Calculations on BaIrAs₂(111) (space group Cmcm, No. 63) with DFT (r2SCAN) yield a vacuum work function of 3.70 eV. Calculations on Rb₇TlCrMo₇Sb₈O₄₈(201) (space group Cm, No. 8) (nonmagnetic calculation) with DFT (r2SCAN) (remark: may be polar) yield a surface energy per unit area of 0.70 J/m². Calculations on Ti3W2C4N (space group R-3m) with DFT (r2SCAN) yield a density ρ of 9.52 g cm⁻³, an E_coh per atom of 7.38 eV/atom and a N(EF) of 0.37 per eV per atom. Calculations on Bi₂MgO₆ (space group P-31m, No. 162) with DD-RSH-CAM with spin-orbit coupling yield a theoretical energy gap of 2.90 eV. Measurements on Bi2MgO6 (phase not stated) find a band gap of 1.8 eV (approximate, n-type conductor). With r2SCAN+U, we obtain for MnTiO₄ (space group P4/m, No. 83) (remark: the magnetic order is undecided) a net magnetization of 0.50 μ_B/atom. With DFT (r2SCAN), we obtain for a neutral missing Zn atom in BeZnSi₂As₄ (space group I-4, No. 82) (Zn-rich chemical potentials) a formation energy E_f of 2.81 eV. With hybrid DFT (HSE06), we obtain for MgIn₁₄TcO₂₄ (space group P-1, No. 2) a theoretical energy gap of 2.26 eV. With DFT (r2SCAN), we obtain for BeGe₂Si₂₈N₄₀ (space group Pm, No. 6) an enthalpy of formation of -1.18 eV/atom. Calculations on Mg₃Se₂S (space group I-4m2, No. 119) with r2SCAN+rVV10 yield a net magnetization of 0.00 μ_B/atom. Calculations on Sr₂ZnTaO₅F(011) (space group Pc, No. 7) with DFT (r2SCAN) yield a surface energy per unit area of 1.04 J/m². With DFT (r2SCAN), we obtain for Ni₆Ge₂B(10-11) (space group P-62m, No. 189) (nonmagnetic calculation) a vacuum work function of 4.68 eV. Calculations on Li2ZnF4 (space group Fd-3m) with DFT (r2SCAN) yield a theoretical Eg (direct) of 5.84 eV. With r2SCAN+rVV10, we obtain for ordered BaZr₀.₅Ti₀.₅S₃ (space group P2₁/c, No. 14) a net magnetization of 0.00 μ_B/atom. With r2SCAN+U, we obtain for Ba₄Cu₃O₆(SO₄) (space group I-43m, No. 217) a net magnetization of 0.00 μ_B/atom. Calculations on Nb₅Tl₂Te₂ (space group P4/mmm, No. 123) with r2SCAN+rVV10 yield an enthalpy of formation of -0.19 eV/atom. Calculations on CaPd₃ (space group P6₃/mmc, No. 194) with DFT (r2SCAN) yield an enthalpy of formation of -0.49 eV/atom.